the gas-phase silylation VCl4 + SiH4 → V(SiH3)Cl3 + HCl; ωB97X-D3(BJ); new V–Si bond length in the first product 2.44 Å; Mayer bond order of the first product's new vanadium–silicon bond 0.93; Hirshfeld charge of V in the first product 0.27 e; d(H–Cl) of the new bond in the second product 1.28 Å; second-product Mayer bond order for the newly created H–Cl bond 0.99